Simulation summary

compound & space group & system & method & remark & result & experimental value \\
\hline
double perovskite OsCaBa2O6 & - & - & revPBE & - & magnetic moment 0.20 μB/atom & - \\
geikielite (MgTiO3) & R-3 & - & r2SCAN+rVV10 & doubtful: it includes the strain energy of another functional's geometry & formation energy -3.33 eV/atom & formation enthalpy -1573 kJ/mol (geikielite, rhombohedral, 298 K) \\
strontium ruthenium tin oxide (Sr2RuSnO6) & I4/m & +1.2% strain applied along the [100] axis & GGA-PBE & not the ground state & magnetic moment 0.20 μB/atom & - \\
intermetallic FeCoPtNi & Pmmm & - & GGA-PBEsol & - & volume 12.0 Å³/atom & - \\